Computed values

formula  space group  functional  magnetic moment per atom [μB/atom]
orthorhombic K2Cu3F11  Immm  r2SCAN  0.00
triclinic CdCrO3(SO4)  P-1  r2SCAN  0.00